[r2SCAN+rVV10] Fr5O2PdSe (space group P4/mmm): degree of transport spin polarisation = -100 %
[r²SCAN] CoCr2Ni (space group Pmmm): magnetic moment per atom = 0.3 μB/atom
[r2SCAN+rVV10] H2I3Rb3 (space group P-1): shortest H–H bond length = 0.75 Å, nearest-neighbour bond length d(Rb–H) = 2.90 Å, nearest-neighbour bond length d(H–I) = 2.94 Å, nearest-neighbour bond length d(Rb–I) = 3.62 Å
[r2SCAN+rVV10] KS8Sb5 (space group Pc): average volume per atom = 26 Å3/atom
[r²SCAN] CoRuRh6 (space group P4/mmm): avg. Bader charge (Co) = 0.48 e, avg. Bader charge (Ru) = 0.24 e, avg. Bader charge (Rh) = -0.12 e
[r²SCAN] Ga3NiRh2Ti3 (space group P-62m): mean Bader basin volume V_Bader of Ti = 10.0 Å³, mean Bader basin volume V_Bader of Ni = 14.3 Å³, mean Bader basin volume V_Bader of Rh = 20.3 Å³, mean Bader basin volume V_Bader of Ga = 15.0 Å³
[r²SCAN] AgPdPtSc (space group Pmmm): bare intraband plasma frequency ħω_p = 3.09 eV, unscreened plasma energy (minimum over polarisation directions) = 2.79 eV, lowest plasmon frequency = 21.12 eV, opaque-surface solar absorptance α_sol = 41 %, fraction of daylight transmitted by a 10-nm-thick film = 12 %, bandwidth of hyperbolic dispersion = 0.00 eV
[r2SCAN+rVV10] Ce5P6Sr (space group C2/m): formation energy from the elements = -1.7 eV per atom
[r2SCAN+rVV10 shifted to the HSE06 gap] Ca3GdSb3 (space group Cc): calculated blueshift of the absorption onset from the bandgap = 0.36 eV, direct absorption edge (α = 10 μm⁻¹) = 1.59 eV, α_dir(589 nm) = 29 per μm, theoretical maximum power conversion efficiency of a 0.5 μm thick solar cell from direct absorption = 20.7 %
[r²SCAN] Nb4Ni5Sn5 (space group I-4): hole eff. mass (ab plane) = 5.0 m_0, hole mass parallel to the c-axis = 1.1 m_0
[r²SCAN] Al3AuLa (space group I4mm): ħω_p = 4.15 eV, vF,rms = 7.65 ×10⁵ m/s, bulk resistivity × electron mean free path = 22.8 ×10⁻¹⁶ Ω m², smallest principal plasma frequency = 3.95 eV, highest plasma frequency ωp in any direction = 4.24 eV, ρλ product along the best axis = 22.6 ×10⁻¹⁶ Ω m²
[r²SCAN] Dy4NiGa12 (space group Im-3m): ε″ (interband, 0.5 eV) = 127, ε″ (interband, 0.75 eV) = 69, ε″ (interband, 1 eV) = 58, ε″ (interband, 1.25 eV) = 51, ε″ (interband, 1.5 eV) = 36, ε″ (interband, 2 eV) = 32